Q: What does hybrid DFT (HSE06) give for TaMo$_{3}$Ge$_{4}$Si$_{4}$ (space group Pm)?
A: The electronic density of states near the Fermi level (within about 0.4 eV) is 0.161 states/eV per atom.

Task: estimate the revTPSS result for Hg$_{\mathrm{In}}$ in Ag$_{5}$InSn (space group C2/c) (1 in every 4 substituted) (remark: doubtful: it includes the strain energy of another functional's geometry).
Answer: substitution energy E$_{sub}$ 0.20 eV

Task: estimate the DFT (PBEsol) result for S$_{\mathrm{O}}$ in CaScAsO (space group Pmma) (1 in every 8 substituted).
Answer: substitution energy E$_{sub}$ 3.56 eV

Q: What does rMS-RPBEl give for Cu$_{4}$Sn (space group P4/nbm) (remark: doubtful: it includes the strain energy of another functional's geometry)?
A: The formation enthalpy is 0.11 eV atom⁻¹.

Task: estimate the vdW-DF3-opt2 result for a Hf$_{3}$NiGe$_{2}$(100) slab (space group Pnma) (d$_{slab}$ = 5.3 Å).
Answer: electronic density of states near the Fermi level (within about 0.2 eV) 0.965 states/eV per atom

Q: What does mBEEF give for neutral V$_{\mathrm{Ti}}$ in TiRu$_{4}$Al$_{3}$ (space group I4/mmm) (32-atom host supercell, chemical potentials taken from the elemental phases) (remark: doubtful: it includes the strain energy of another functional's geometry)?
A: The E$_{form}$ is 5.76 eV.

Q: What does hybrid DFT (HSE06) give for neutral V$_{\mathrm{Sn}}$ in LaPtSn (space group P31m) (simulation box of 27 atoms)?
A: The electronic density of states near the Fermi level (within about 0.4 eV) is 0.361 states/eV per atom.

Task: estimate the PET-MAD-S 1.6 (machine-learned potential) result for neutral V$_{\mathrm{Cu}}$ in Ag$_{2}$CuSn (space group P4/mmm) (32-atom host supercell, chemical potentials taken from the elemental phases).
Answer: E$_{form}$ -0.03 eV

Q: What does rev-vdW-DF2 give for BiAs5Sb2Se4Te8 (space group Pm)?
A: The volume per atom is 28.2 Å³/atom.

Q: What does HISS+SOC give for a ZnSnAsSb(010) slab (space group Cc) (d$_{slab}$ = 4.3 Å) (remark: doubtful: it includes the strain energy of another functional's geometry)?
A: The specific surface energy is 0.50 J m-2.

Q: What does DFT (PBEsol) give for a neutral Sr vacancy in BaSr2O (space group Fd-3m) (32-atom cell)?
A: The theoretical gap between the highest occupied and lowest unoccupied levels is 0.000 eV.

Q: What does CAM-B3LYP give for ordered Cd$_{0.5}$Hg$_{0.5}$Se$_{0.25}$Te$_{0.75}$ (space group Amm2)?
A: The theoretical widest band gap in the vicinity of the Fermi level is 2.620 eV and the theoretical gap between the highest occupied and lowest unoccupied levels is 2.620 eV.

Q: What does DFT (PBEsol) give for Pd$_{\mathrm{Ag}}$ in Sr$_{6}$AgCu (space group P$\bar{3}$1c) (1 in every 4 substituted)?
A: The electronic density of states near the Fermi level (within about 0.4 eV) is 0.904 states/eV per atom.

Task: estimate the hybrid DFT (HSE06) result for a (100)-oriented slab of CaVO$_{3}$ (around 8 angstroms thick, outermost oxygen swapped out for sulfur).
Answer: theoretical E$_{g}$ 0.00 eV

Q: What does hybrid DFT (HSE06) give for Mn$_{7}$FeAl$_{8}$ (space group Fd$\bar{3}$m) (distant dopant pair) (remark: doubtful: it includes the strain energy of another functional's geometry)?
A: The defect–defect interaction energy (negative if attractive) is 0.160 eV.

Measurements on In2S3 (β, tetragonal, spinel type, I41/amd) find a smallest direct gap of 2.03 eV.
Task: estimate the HSE06+D3 result for In$_{2}$S$_{3}$ (space group Cm).
Answer: theoretical minimum direct band gap 2.522 eV

Q: What does DFT (LDA) give for Zr$_{8}$N$_{7}$ (space group C2/m)?
A: The electronic density of states near the Fermi level (within about 0.4 eV) is 0.329 states/eV per atom.

Task: estimate the r2SCAN+D3(BJ)-ATM result for a sheet of Mo2S3Te (space group C2/m) (1 layer) (remark: doubtful).
Answer: ionization energy 5.13 eV

Task: estimate the hybrid DFT (HSE06) result for a TlSe-type KInS$_{2}$(100) slab (space group I4/mcm) (d$_{slab}$ = 15.4 Å).
Answer: ionization energy 6.73 eV

Q: What does DFT (r2SCAN) give for neutral V$_{\mathrm{N}}$ (next to 4 Ta) in ordered Ta$_{1.5}$Nb$_{0.5}$CN (space group P3m1) (simulation box of 32 atoms)?
A: The mean outward relaxation of the nearest neighbours around the defect is -0.073 Å and the maximum change in position of a host atom is 0.276 Å.

Q: What does MACE-MPA-0 (machine-learned potential) give for Pd$_{6}$InBi$_{2}$ (space group P$\bar{6}$2m)?
A: The formation enthalpy is -0.32 eV atom⁻¹.

Task: estimate the hybrid DFT (HSE06) result for a Cr$_{2}$Mn(11$\bar{2}$0) slab (space group P$\bar{3}$m1) (d$_{slab}$ = 9.8 Å).
Answer: WF 5.01 eV

Q: What does MS-PBEl give for the (100) surface of YPd2Si2 (space group I4/mmm) (10.2 Å film)?
A: The WF is 4.20 eV.

Q: What does r2SCAN+rVV10 give for Hf$_{2}$NiCu$_{3}$Ga$_{2}$ (space group P3m1)?
A: The formation enthalpy is -0.41 eV atom⁻¹.

Task: estimate the DFT (r2SCAN) result for ordered Cd$_{0.25}$Zn$_{0.75}$Te (space group P$\bar{4}$m2).
Answer: a-axis lattice constant 4.390 Å and c-axis length 12.51 Å

Q: What does DFT (PBEsol) give for the (110) surface of beta-PtO2 (space group Pnnm) (12.7 Å film)?
A: The WF is 6.77 eV.

Q: What does rVV10 give for P substituting for S (site 5 of 7) in TaW3S7Se (space group Pm) (1 in 28)?
A: The electronic density of states near the Fermi level (within about 0.4 eV) is 0.284 states/eV per atom.

Q: What does DFT (LDA) give for a SrMg$_{5}$P$_{4}$(11$\bar{2}$0) slab (space group P$\bar{3}$m1) (d$_{slab}$ = 8.4 Å)?
A: The ionization energy is 4.52 eV.

Q: What does TM give for Ni$_{5}$Sn (space group R32)?
A: The spin polarization P close to the Fermi level is -17.84 % and the largest on-site spin moment is 0.239 Bohr magnetons.

Task: estimate the r2SCAN+rVV10 result for a two-dimensional crystal of ordered HfS$_{1.5}$Te$_{0.5}$ (space group Pm) (1-layer slab).
Answer: EA 4.95 eV

Task: estimate the PBEsol+D3(BJ) result for Ge$_{\mathrm{In}}$ (next to 3 As and 1 P) in ordered In$_{0.4}$Ga$_{0.6}$P$_{0.4}$As$_{0.6}$ (space group Cm) (1 in every 6 substituted) (remark: doubtful: it includes the strain energy of another functional's geometry).
Answer: substitution energy E$_{sub}$ 0.76 eV

Q: What does MS-B86bl give for Y5InSe4 (space group I4/m) (remark: doubtful: it includes the strain energy of another functional's geometry)?
A: The formation enthalpy is -1.55 eV atom⁻¹.